DFT results

With r²SCAN, we obtain for Ba4LaRu3O12 (R-3m) (remark: not the ground state) a cell parameter a of 5.937 Å and a lattice parameter c of 29.86 Å.